* ZnMn₂C (R3m): DFT-r2SCAN reflectance (450 nm) 44 %, reflectance (550 nm) 48 %, reflectance (633 nm) 51 %, reflectance (650 nm) 52 %
* CaIn6 (P4/nbm): DFT-r2SCAN reflectance (450 nm) 72 %, reflectance (550 nm) 72 %, reflectance (633 nm) 70 %, reflectance (650 nm) 70 %
* InPd₂RuSc₄ (R-3m): DFT-r2SCAN reflectance (450 nm) 45 %, reflectance (550 nm) 42 %, reflectance (633 nm) 40 %, reflectance (650 nm) 40 %
* SnAg₆Mg₅ (Cmmm): DFT-r2SCAN reflectance (450 nm) 75 %, reflectance (550 nm) 70 %, reflectance (633 nm) 69 %, reflectance (650 nm) 69 %
* Al₄GaPd₃Ca₂ (P-4m2): DFT-r2SCAN reflectance (450 nm) 63 %, reflectance (550 nm) 69 %, reflectance (633 nm) 72 %, reflectance (650 nm) 72 %
* Pd₂IrRu (R3m): DFT-r2SCAN reflectance (450 nm) 70 %, reflectance (550 nm) 70 %, reflectance (633 nm) 71 %, reflectance (650 nm) 71 %
* SrPdCu2Ga4 (R-3m): DFT-r2SCAN reflectance (450 nm) 46 %, reflectance (550 nm) 53 %, reflectance (633 nm) 64 %, reflectance (650 nm) 65 %
* LaMg2Ag2 (I4/mmm): DFT-r2SCAN reflectance (450 nm) 58 %, reflectance (550 nm) 63 %, reflectance (633 nm) 68 %, reflectance (650 nm) 69 %
* Hf2Ir (Fd-3m): DFT-r2SCAN reflectance (450 nm) 50 %, reflectance (550 nm) 48 %, reflectance (633 nm) 55 %, reflectance (650 nm) 56 %
* RuCoBiO₆ (P312): r²SCAN+U reflectance (450 nm) 22 %, reflectance (550 nm) 24 %, reflectance (633 nm) 38 %, reflectance (650 nm) 41 %
* Au₃Ca₂ (P4/mbm): DFT-r2SCAN reflectance (450 nm) 55 %, reflectance (550 nm) 56 %, reflectance (633 nm) 63 %, reflectance (650 nm) 64 %
* In₂Pd₃Zr (P4/mmm): DFT-r2SCAN reflectance (450 nm) 42 %, reflectance (550 nm) 53 %, reflectance (633 nm) 62 %, reflectance (650 nm) 63 %
* Pd6Sn2Se (P-62m): DFT-r2SCAN reflectance (450 nm) 50 %, reflectance (550 nm) 56 %, reflectance (633 nm) 58 %, reflectance (650 nm) 60 %
* Ni₈Mg₃Y (R3m): DFT-r2SCAN reflectance (450 nm) 50 %, reflectance (550 nm) 61 %, reflectance (633 nm) 63 %, reflectance (650 nm) 63 %
* Sn₄CuPt₃La₂ (P-4m2): DFT-r2SCAN reflectance (450 nm) 39 %, reflectance (550 nm) 51 %, reflectance (633 nm) 49 %, reflectance (650 nm) 49 %
* Ca2PdCu4Ge3 (P-4m2): DFT-r2SCAN reflectance (450 nm) 47 %, reflectance (550 nm) 57 %, reflectance (633 nm) 65 %, reflectance (650 nm) 65 %